DFT results

[DFT (r2SCAN)] Si2MoWO10 (P-1) (remark: doubtful: the cell and its end members may not have kept one structure): enthalpy of mixing ΔH_mix from the C2/c end members SiWO5 and SiMoO5 = 0.442 meV/atom